First-principles data

DFT (LDA) run on trigonal SnGe5 in P3m1, #156, at 3 GPa finished: DOS near E_F (about ±0.2 eV) = 0.050 states/eV per atom
rSCAN run on tetragonal CaRhSi3 in I4mm, #107, on the lattice of CaRhGe3 finished: DOS near E_F (about ±0.2 eV) = 0.380 states/eV per atom
DFT (r2SCAN) run on Ti2Rh4SiGe in Cmmm, -0.75% biaxial strain in the (001) plane finished: DOS near E_F (about ±0.2 eV) = 0.393 states/eV per atom, energy difference ΔE with respect to the unstrained lattice = 2.437 meV/atom, average of the two in-plane principal stresses (tension taken as positive) = -3.793 GPa
HSE12s+SOC run on LaPd2Al in Pmmn, on the lattice of SrPd2Al (remark: doubtful) finished: DOS near E_F (about ±0.2 eV) = 0.511 states/eV per atom
BEEF-vdW run on NbPt in P4/mmm, on the lattice of NbRh finished: DOS near E_F (about ±0.2 eV) = 0.784 states/eV per atom, average v_F = 5.478 10⁵ m/s
AM05 run on HfZr3Zn2 in P4mm finished: DOS near E_F (about ±0.2 eV) = 1.007 states/eV per atom
SCAN run on tetragonal LaGa2Al2 in I4/mmm, #139 finished: DOS near E_F (about ±0.2 eV) = 0.416 states/eV per atom
DFT (r2SCAN) run on tetragonal BaCuGaSi2 in I-4m2, #119 finished: DOS near E_F (about ±0.2 eV) = 0.198 states/eV per atom
optB86b-vdW run on Heusler ScNi2Sn in Fm-3m, #225 finished: DOS near E_F (about ±0.2 eV) = 0.649 states/eV per atom, average v_F = 3.768 10⁵ m/s
HISS run on orthorhombic Ba2Pt3Ga in Pmm2, #25 finished: DOS near E_F (about ±0.2 eV) = 0.343 states/eV per atom
DFT (LDA) run on cubic TiMnCoSn in F-43m, #216, +3% biaxial strain in the (001) plane finished: DOS near E_F (about ±0.2 eV) = 0.372 states/eV per atom, average v_F = 1.614 10⁵ m/s, energy difference ΔE with respect to the unstrained lattice = 25.87 meV/atom, average of the two in-plane principal stresses (tension taken as positive) = 10.55 GPa
DFT (LDA) run on BaCu2Sn2 in C2/m finished: DOS near E_F (about ±0.2 eV) = 0.472 states/eV per atom
hybrid DFT (HSE06) run on trigonal barium silicide, -1.5% biaxial strain in the (10-10) plane finished: DOS near E_F (about ±0.2 eV) = 0.218 states/eV per atom, average v_F = 6.113 10⁵ m/s, energy difference ΔE with respect to the unstrained lattice = 4.301 meV/atom, average of the two in-plane principal stresses (tension taken as positive) = -1.819 GPa
OFR2 run on tetragonal Ag2Au2SnSb in P4mm, #99 finished: DOS near E_F (about ±0.2 eV) = 0.312 states/eV per atom
DFT (r2SCAN) run on LaPtSn in P-6m2, -2.4% biaxial strain in the (11-20) plane finished: DOS near E_F (about ±0.2 eV) = 0.392 states/eV per atom, average v_F = 5.085 10⁵ m/s, average of the two in-plane principal stresses (tension taken as positive) = -2.413 GPa
DFT (PBEsol) run on CdPd2Cu in Fm-3m, on the lattice of ZnPd2Cu finished: DOS near E_F (about ±0.2 eV) = 0.194 states/eV per atom, average v_F = 9.319 10⁵ m/s
BEEF-vdW run on orthorhombic FeNiSi8 in Cmmm, #65 finished: DOS near E_F (about ±0.2 eV) = 0.226 states/eV per atom
DFT (r2SCAN) run on orthorhombic Sn2Ge5C in Cmm2, #35, +0.8% biaxial strain in the (100) plane finished: DOS near E_F (about ±0.2 eV) = 0.106 states/eV per atom, energy difference ΔE with respect to the unstrained lattice = 1.404 meV/atom, average of the two in-plane principal stresses (tension taken as positive) = 1.224 GPa
OFR2 run on Ti2In2N in R-3m finished: DOS near E_F (about ±0.2 eV) = 0.541 states/eV per atom
rVV10 run on tetragonal Ni2In2SnSb in P-4m2, #115 finished: DOS near E_F (about ±0.2 eV) = 0.493 states/eV per atom
AM05+U run on YNi4In in F-43m finished: DOS near E_F (about ±0.2 eV) = 0.689 states/eV per atom
rSCAN run on Sn2Si3C3 in Pm, -0.5% biaxial strain in the (100) plane finished: DOS near E_F (about ±0.2 eV) = 0.178 states/eV per atom
HSE06+D3(BJ) run on trigonal TiSnPtSe6 in P3m1, #156, +1.2% biaxial strain in the (0001) plane finished: DOS near E_F (about ±0.2 eV) = 0.096 states/eV per atom, energy difference ΔE with respect to the unstrained lattice = 3.153 meV/atom, average of the two in-plane principal stresses (tension taken as positive) = 1.878 GPa
DFT (r2SCAN) run on La2P in I41/amd finished: DOS near E_F (about ±0.2 eV) = 1.181 states/eV per atom, free-carrier plasma energy averaged over all directions = 3.223 eV, intraband plasma frequency ω_p (E ∥ ab) = 3.229 eV, c-axis unscreened plasma energy = 3.212 eV, (ρλ)_avg over directions = 17.89 10⁻¹⁶ Ω m², basal-plane ρλ = 16.54 10⁻¹⁶ Ω m²
HSE12s run on hexagonal Mg2RuAl in P63/mmc, #194 finished: DOS near E_F (about ±0.2 eV) = 0.486 states/eV per atom
r2SCAN+SOC run on hexagonal IrCu3 in P-6m2, #187 finished: DOS near E_F (about ±0.2 eV) = 0.552 states/eV per atom
DFT (LDA) run on monoclinic Zr5Al2 in C2/m, #12, at 6 GPa finished: DOS near E_F (about ±0.2 eV) = 0.890 states/eV per atom
mBEEF run on MgYPt2Al2 in P-3m1 finished: DOS near E_F (about ±0.2 eV) = 0.456 states/eV per atom
HISS+SOC run on tetragonal Ru2PtIn in I4/mmm, #139 finished: DOS near E_F (about ±0.2 eV) = 0.524 states/eV per atom, average v_F = 4.463 10⁵ m/s
BEEF-vdW run on tetragonal Nb3Pd in P4/mmm, #123 (remark: doubtful) finished: DOS near E_F (about ±0.2 eV) = 1.059 states/eV per atom
rVV10 run on rhombohedral Lu2PbI2 in R-3m, #166 finished: DOS near E_F (about ±0.2 eV) = 0.142 states/eV per atom
DFT (PBEsol) run on HfNb2VC4 in P4/mmm finished: DOS near E_F (about ±0.2 eV) = 0.423 states/eV per atom, shear modulus (VRH average) = 211.2 GPa, E_Hill = 512.1 GPa, elastic constant C11 = 660.2 GPa, elastic constant C12 = 107.8 GPa, elastic constant C13 = 120.6 GPa